Calculated properties

- Cs3LuBr6 in Fm-3m: r2SCAN ρ 3.835 g/cm³, mean nearest-neighbour (NN) spacing 3.117 Å, lattice parameter a 12.22 Å, average of the 6 shortest interatomic distances from the Lu site 2.733 Å
- Ru2FeNi in C2/m, +2.4% biaxial strain in the (001) plane, other dimensions held: MACE-MPA-0 (machine-learned potential) strain energy Es 20.11 meV per atom, mean in-plane stress (negative in compression) 9.947 GPa
- TaMo3S5Se3 in P3m1, +2% (0001) biaxial strain: HSE06 calculated E_gap 0.00 eV
- BeTeO4 in I-4: LAK calculated E_gap 3.54 eV
- SnGeSi in Imm2, +1% strain applied along the [100] axis: r2SCAN (remark: doubtful) density of states N(E) averaged over approximately EF ± 0.2 eV 0.026 states/eV per atom
- Zr4Mo5Fe3 in C2/m, +2% uniaxial strain along [010]: PBE cell volume per atom 17.0 A^3/atom
- 1T-tantalum diselenide in P-3m1: LDA (remark: without LO-TO splitting) highest phonon wavenumber at q = 0 (without LO–TO splitting) 271 cm⁻¹
- Pb4SiIBr3 in P-43m: rSCAN (remark: doubtful) density of states N(E) averaged over approximately EF ± 0.2 eV 0.240 states/eV per atom
- cubic rubidium hexafluoromanganate(IV), +1.6% (111) biaxial strain: HSEsol net magnetic moment μ 0.33 μ_B/atom
- GaPSe4 in I-4, -2.4% biaxial strain in the (001) plane: PBE (remark: without LO-TO splitting) highest phonon wavenumber at q = 0 (without LO–TO splitting) 403 cm⁻¹
- HfGe4SiN8 in C2/m, -0.75% uniaxial strain along [001]: PBEsol calculated minimum direct energy gap 0.956 eV
- Sn2S3Se in Cm: HSE06@PBE calculated E_gap 1.28 eV
- SnSc2Te4, sheet: r2SCAN CBM depth below vacuum 4.52 eV
- tetragonal perovskite strontium stannate: PBE (remark: without LO-TO splitting) highest phonon wavenumber at q = 0 (without LO–TO splitting) 707 cm⁻¹
- Ag2PbSnS4 in C2/m: rSCAN density of states N(E) averaged over approximately EF ± 0.2 eV 0.198 states/eV per atom
- Ti2TaNbN4 in P2/m, at a pressure of 4 GPa: r2SCAN density of states N(E) averaged over approximately EF ± 0.2 eV 0.420 states/eV per atom
- tetragonal tungsten trioxide in P4/ncc, +1.2% (001) biaxial strain: r2SCAN strain energy Es 2.009 meV per atom, mean in-plane stress (negative in compression) 1.853 GPa
- LiAlC in P63/mmc: PBE+D3(BJ) (remark: doubtful) conduction-band effective mass 0.28 m_e
- BiRuO3 in R3m: SevenNet-0 (machine-learned potential) (remark: doubtful: it relaxed to a cell whose proportions differ from the given one's by over 8%) lowest zone-center optical phonon frequency (negative if imaginary) -75.86 cm⁻¹
- Pb2BiTaO6 in Amm2, +0.5% biaxial strain in the (001) plane: PBEsol cell volume per atom 16.7 A^3/atom
- wurtzite indium arsenide: PBE lowest zone-center optical phonon frequency (negative if imaginary) 38.10 cm⁻¹
- Ni2HfTiO6 in R3, -0.8% (0001) biaxial strain: LDA+U net magnetic moment μ 0.40 μ_B/atom
- YTiO2S in P4/mmm: PBE ρ 4.552 g/cm³, mean nearest-neighbour (NN) spacing 2.201 Å, lattice parameter a 3.889 Å, lattice parameter c 4.845 Å, average of the 12 shortest interatomic distances from the Y site 2.987 Å
- Hf3S4Se2 in P-3m1: r2SCAN+rVV10 calculated E_gap 0.41 eV